- Zn$_{5}$NiO$_{6}$ [C2/m], +1.5% shear strain between [100] and [010]: PBEsol+DMFT largest lasting moment of a d shell in the paramagnet 1.887 μB, largest instantaneous moment of a d shell 1.915 μB
- Nb$_{2}$Pt [I4/mcm], -1.6% biaxial strain in the (001) plane: PBEsol+DMFT largest lasting moment of a d shell in the paramagnet 0.123 μB, largest instantaneous moment of a d shell 1.745 μB, mass enhancement of the quasiparticles 1.110